Simulation summary

Within r2SCAN, AgZr4S8 (F-43m) is found to have a nearest neighbours (Ag–S) of 2.47 Å and a nearest neighbours (Zr–S) of 2.56 Å. Within r2SCAN, rock-salt AgBr (Fm-3m) is found to have a nearest neighbours (Ag–Br) of 2.89 Å. Ba2ScPuO6 (Fm-3m) was studied in r2SCAN, where its nearest neighbours (Sc–O) equals 2.11 Å, its nearest neighbours (Pu–O) equals 2.13 Å and its nearest neighbours (Ba–O) equals 2.99 Å. ZrCu3 (Fm-3m) was studied in r2SCAN, where its nearest neighbours (Cu–Cu) equals 2.64 Å and its nearest neighbours (Zr–Cu) equals 2.64 Å.